N2O adsorbed on α-cristobalite SiO2(101) with 2.4 OSiMe3 and 2.4 OH per nm², coverage 0.61 per nm², intact
functional: r²SCAN+rVV10
remark: not checked against measurements; one of several forms of this termination; at best metastable, as a reacted form is lower in r2SCAN+rVV10
adsorption energy (negative if bound): -0.37 eV

amorphous InGaZnO4 of low density (5.24 g/cm³), Ga atom (bonded to 4 O; 3.94 Å from the defect) at interstitial H (charge -1; as H on metal; nearest metals Ga at 1.5 Å, Ga at 2.8 Å, Zn at 3.0 Å, Ga at 3.1 Å and Zn at 3.7 Å)
functional: r²SCAN
remark: such values missed their lab check; a learned potential made the glass; usually not the lowest form at this charge
quadrupole coupling C_Q of ⁷¹Ga: 14.4 MHz
field-gradient asymmetry η: 0.52